Compound  Space group  Case  Method  Remark  Result
Ge(100)-(2×1), with one H on each dimer atom  -  etch step (*Ge)2(*GeH)GeH + HF(g) + H2O(g) → (*Ge)(*GeH)GeHF + *GeH + H2O(g) (HF breaking the Ge-Ge back bond, with H2O as the proton's relay), 1.28 nm² cell  transition-state theory on rev-vdW-DF2//r2SCAN+rVV10  r2SCAN+rVV10 missed its lab check on barriers  log10 of the rate constant of crossing the barrier in s⁻¹ (from the adsorbed state, 25 °C) -13.9; log10 of the rate constant of crossing the barrier in s⁻¹ (from the adsorbed state, 250 °C) -2.8; log10 of the rate constant of crossing the barrier in s⁻¹ (from the adsorbed state, 600 °C) 3.0
wurtzite ZnO  No. 186  Si(O)  DD-RSH-CAM  -  distance from the Si atom to its nearest neighbour, O (charge +4) 1.64 Å; displacement of the Si atom from the lattice site (charge +4) 2.17 Å; distance from the Si atom to its nearest neighbour, O (charge +2) 1.66 Å; displacement of the Si atom from the lattice site (charge +2) 2.58 Å
gas-phase dissociative ionization e⁻ + GaMe(NHtBu) → GaMe⁺ + NHtBu + 2 e⁻  -  -  B2GP-PLYP-D3(BJ)//ωB97X-D3(BJ)  not checked against measurements  thermochemical threshold energy at 0 K 9.71 eV
one Rh atom on free-standing monolayer 1T-HfSe2 with two Se vacancies, one in each face and as close as they can be  -  -  RPBE on r2SCAN+rVV10 geometries  the same calculation in r2SCAN+rVV10 missed its lab check; the empty opening is metastable  binding energy (at its deepest site, against the free atom, positive if bound) 5.97 eV; energy relative to the free atom (at the transition state for passing through) -4.63 eV; energy relative to an adatom on the pristine sheet (at its deepest site) -2.31 eV; energy relative to an adatom on the pristine sheet (at the transition state for passing through) -0.98 eV
the gas-phase abstraction GeCl4 + SiH3 → GeCl3 + SiH3Cl  -  -  PBE0-D3(BJ)//ωB97X-D3(BJ)  -  reaction enthalpy at 298 K -71.6 kJ/mol
wurtzite-structure Al0.75Sc0.25N with 8.33% of its cation sites occupied by Gd  -  zero stress, one Al32Sc12Gd4N48 special quasirandom structure (SQS), single-domain  r2SCAN+rVV10  -  clamped-ion piezoelectric constant e33 -0.52 C/m²; internal-strain part of the piezoelectric constant e33 2.83 C/m²; clamped-ion elastic constant C33 366 GPa
bare (0001)-oriented α-Al2O3 substrate  -  ordered monolayer of the phosphonic acid C11H25O4P (R-PO(OH)2 → RPO3H* + H*, R = 11-hydroxyundecyl, H* on a surface anion), grafting density 2.56 molecules/nm², 1 per simulation cell  r2SCAN+rVV10 on rev-vdW-DF2 geometries  not checked against measurements; protons moved, so the layer isn't quite the equation's product; includes a rearrangement of the surface  reaction energy per molecule (from the uncoated surface and the gas, negative if favourable) -5.42 eV
decomposition of adsorbed CCCC to adsorbed CCC and adsorbed atomic carbon on Al-terminated RuAl(100)  -  -  r2SCAN+rVV10//rev-vdW-DF2  the same calculation in rev-vdW-DF2 missed its lab check  activation barrier from the adsorbed reactant 2.08 eV
aniline adsorbed on fluorinated anatase TiO2(101), with 5.2 terminal F and 5.2 bridging F per nm²  -  coverage 0.86 per nm², intact  r2SCAN+rVV10  the gap nearly closes, so it's sensitive to the cell and method  net Bader charge on the adsorbate 0.64 e; vacuum level shift on adsorption -1.62 eV; magnitude of the adsorbate's Hirshfeld spin moment 0.66 μB
gas-phase dissociative ionization e⁻ + Te(tBu) → Te⁺ + tBu + 2 e⁻  -  -  B2GP-PLYP-D3(BJ)//ωB97X-D3(BJ)  not checked against measurements  thermochemical threshold energy at 0 K 10.88 eV
bare Ru(0001) slab  -  reaction [C2F3O2]* + Hf(NMe2)4 → NMe2* + [C2F3O2]Hf(NMe2)3* (Hf(NMe2)4 = tetrakis(dimethylamido)hafnium) at a full inhibitor layer of CF3COOH (bound by CF3COOH → C2O2F3* + ½ H2; 6.3 per nm²), less one molecule per cell,, supercell area of 1.57 nm²  rev-vdW-DF2//r2SCAN+rVV10  not checked against measurements  reaction energy (from the separated reactants to the adsorbed products) -1.12 eV
TiC (100), bare  -  reaction BuSH → SBu* + H* (by S-H scission; BuSH = butanethiol), at a gas pressure of 10 Pa, in a 1.21 nm² simulation cell  transition-state theory on optB88-vdW//r2SCAN+rVV10  r2SCAN+rVV10 missed its lab check on sticking probabilities  Arrhenius activation energy of the reaction from the adsorbed state (250 °C) 0.26 eV; log10 of the rate constant of the reaction from the adsorbed state in s⁻¹ (250 °C) 10.1; log10 of the reverse rate constant in s⁻¹ (250 °C) 6.0; log10 of the forward rate per site in s⁻¹, ignoring the reverse reaction (250 °C) 4.4